Computed values

With r²SCAN ΔSCF, we obtain for a pair made of a Be substitutional on B and a vacancy on the N sublattice in h-BN (at the measured lattice, charge 0, atom: Be with 2 N at 1.56 Å, part of the defect) (remark: such values missed their lab check, which had only other elements; functionals differ on Be's initial-state shifts) a Be 1s initial-state CLS vs. Be_B (q = -1) of 3.11 eV and a core-hole screening contribution to the Be 1s binding-energy shift with respect to substitutional Be_B with charge -1 of -0.31 eV.